tetragonal BaO2 (space group I4/mmm), +2.4% biaxial strain in the (001) plane by PBE0@PBE → calculated direct band gap 4.553 eV